DFT results

Within RPBE, an individual Au adatom at the Cu(111) B-step with triangular microfacets (remark: the same calculation in r2SCAN+rVV10 missed its lab check on metal adatoms) is found to have an atomic adsorption energy at the ascending step edge, relative to the free atom (negative if bound) of -2.893 eV.
Within transition-state theory on CCSD(T)//PBE0-D3(BJ), the gas-phase reaction TiCp2Cl2 + H2 → TiCpHCl2 + CpH (remark: not checked against measurements) is found to have a log10 of the effective first-order rate constant in s⁻¹ for 100 Pa of coreactant at 200 °C of -17.4, a log10 of the effective first-order rate constant in s⁻¹ for 100 Pa of coreactant at 300 °C of -13.6 and a log10 of the effective first-order rate constant in s⁻¹ for 100 Pa of coreactant at 400 °C of -11.0.
A Ga atom (neighbours O at 1.91, 1.94, 1.99, 2.00, 2.01 and 2.33 Å; nearest metal Ga at 2.82 Å) in a-InGaZnO (In:Ga:Zn = 1:4:1) (melt-quench model no. 1, without defects) was studied in HSE06 ΔSCF on r2SCAN geometries (remark: not checked against measurements; a learned potential made the glass), where its ΔBE(Ga 2p) relative to the Ga mean in the defect-free film equals -0.27 eV.
Within ωB97M-V/SMD//B3LYP-D4, the intermediate in the aqueous cleavage of the Si-N bond of Si(SiH3)(NH2)2-NHSiH3 (a cluster model of silicon-rich nitride) by OH⁻ (3 further explicit waters, etchant at 1 mol/L, associative path; at this point: adduct) is found to have a Si–N(leaving group) Wiberg bond index of 0.72, a central Si atomic charge (IAO) of 1.46 e, a leaving N atom charge (IAO) of -1.16 e and a Wiberg bond index (WBI) for the new Si-O bond of 0.48.
Within RPBE, diffusion of the Al self-interstitial along the Σ7 (321)[-111] symmetric tilt grain boundary in CsCl-type RuAl (remark: not checked against measurements; the defect's lowest form includes an antisite, and might come apart) is found to have a defect segregation energy, E_seg, from the RuAl bulk to the boundary (negative for attraction) of -3.82 eV.
A Cr_{Al} center in L12 Al3Sc was studied in RPBE (remark: not checked against measurements), where its relaxation volume equals 1.4 Å³, its solute local moment equals 3.2 Bohr magnetons, its ΔM_tot (defective minus pristine cell) equals 3.5 Bohr magnetons, its lower bound over defect orientations of the formation energy change per unit tensile biaxial strain in the (001) plane equals -14 meV/%, its max. slope of formation energy vs. (001) in-plane biaxial tensile strain across orientational variants of the defect equals -7 meV/% and its lowest slope of formation energy vs. tensile strain among defect orientations, uniaxial stress along [100] equals -8 meV/%.
the aqueous cleavage of the Si-Cl bond of Si(OSiH3)(OH)2-Cl (a cluster model of SiO2 with leftover Cl) by acid hydrolysis with H3O⁺ (3 further explicit waters, etchant at 1 mol/L, associative path) was studied in DLPNO-CCSD(T)/CBS//B3LYP-D4 plus ωB97M-V/SMD solvation (remark: this method missed its lab check; the change with temperature is unreliable; probably too high, as the hydronium must stay beside the bond), where its log10 of the Eyring rate constant per bond (s⁻¹) at 80 °C and 1 M etchant equals 0.4 and its log10 of the Eyring rate constant per bond (s⁻¹) at 160 °C and 1 M etchant equals 0.7.
titanium-doped Hf0.5Zr0.5O2, monoclinic P21/c polymorph, 6.25% cation-site doping (film constrained in plane to the (111) net of the polar phase, biaxially strained by 0%, own lowest-energy orientation, alloy modeled by one Hf15Zr15Ti2O64 SQS) was studied in r2SCAN (remark: not checked against measurements; the monoclinic phase is strongly distorted), where its total energy relative to the ferroelectric orthorhombic (Pca2_1) film equals 9.9 meV per formula unit.
Within r2SCAN+rVV10, SiH2I2 on clean C54-TiSi2(001) (adsorbed as the whole molecule, 0.64 per square nanometre) (remark: not checked against measurements; the thin slab distorts; the surface is metastable, as it has a lower form; at best metastable, as a reacted form is lower in r2SCAN+rVV10) is found to have an adsorption energy E_ads (negative = exothermic) of -1.37 eV.
Tetraisopropoxohafnium adsorbed on a full inhibitor layer of aniline (bound by aniline → C6H6N* + ½ H2; 1.9 per nm²) on bare Ru(0001) surface (simulation cell cross-section 1.57 nm²) was studied in optB88-vdW//r2SCAN+rVV10 (remark: not checked against measurements), where its molecular ΔE_ads (negative for binding) equals -2.01 eV.
Within optB88-vdW//r2SCAN+rVV10, the reaction N-H* + HfCl4 → N-HfCl3* + HCl on TiN(111) surface with 1 ML of NH at the lattice positions of the next N layer (simulation cell cross-section 0.93 nm²) (remark: not checked against measurements) is found to have a reaction energy to the adsorbed products, relative to the separated reactants of -1.57 eV, a reaction energy from the separated reactants to the separated products of -1.11 eV and a by-product desorption energy of 0.46 eV.
An O atom (bonded to 1 In and 2 Ga; 3.57 Å from the defect) at interstitial H (charge -1; as H on metal; nearest metals Ga at 1.7 Å, In at 2.0 Å, Ga at 2.7 Å, In at 3.3 Å and In at 3.3 Å) in amorphous indium gallium oxide with an atomic In:Ga ratio of 1:1 was studied in r2SCAN (remark: not checked against measurements; a learned potential made the glass; usually not the lowest form at this charge; without the cell's charged background, about 0.2 eV higher per unit of positive charge; with the core hole its sign may differ), where its O 1s XPS binding energy shift (initial-state approximation) referenced to the mean of all O sites in the defect-free film equals -0.01 eV and its initial-state O 1s core-level binding energy shift relative to the same atom in the defect-free structure equals -0.07 eV.
Co_Ir in Ir(111) (site depth 4.4 Å) was studied in rev-vdW-DF2, where its height of Co relative to the top atomic plane of the clean surface equals -4.42 Å, its Co displacement from the ideal lattice site equals 0.02 Å, its Co–Ir NN distance equals 2.69 Å, its atoms-in-molecules (AIM) charge of cobalt equals 0.38 e, its change in the slab's magnetic moment equals 1.0 μB and its maximum atomic displacement d_max in the host equals 0.05 Å.
the dissociation of adsorbed MoO(CH3)Cl into adsorbed MoO(CH3) and Cl on Mo(110) was studied in r2SCAN+rVV10//rev-vdW-DF2 (remark: this method puts whole depositions too far uphill), where its surface reaction energy ΔE, each adsorbate in its own cell equals -0.56 eV.
the reaction Mo(HCl)(NH2)Cl2* → Mo(NH2)Cl2* + HCl* on Mo/N-terminated β-Mo2N(001) was studied in harmonic transition-state theory on rev-vdW-DF2 (remark: this method missed its lab check on barriers; the barrier may be far too high, as the path may not begin at the reactant's lowest pose; further bonds break past the saddle), where its log₁₀ of the forward rate constant kf (s⁻¹) at 200 °C equals 6.5, its log₁₀ of the forward rate constant kf (s⁻¹) at 300 °C equals 7.6, its log₁₀ of the forward rate constant kf (s⁻¹) at 400 °C equals 8.3 and its lg(k_rev/s⁻¹) at 300 °C, site-normalised, unit coverages equals 7.6.
An O atom (bonded to 1 In and 2 Ga; 3.00 Å from the defect) at an O vacancy holding one H (charge +1; as H on metal; the missing O was bonded to 1 In and 2 Zn; nearest metals In at 1.9 Å, Zn at 2.2 Å, Zn at 2.3 Å, Zn at 3.3 Å and In at 4.1 Å) in InGaZnO4 in a low-density amorphous state at 5.24 g/cm³ was studied in HSE06 on r2SCAN geometries (remark: such values missed their lab check; a learned potential made the glass; includes a lasting rearrangement of the glass), where its ¹⁷O quadrupole coupling constant (C_Q) equals 4.98 MHz.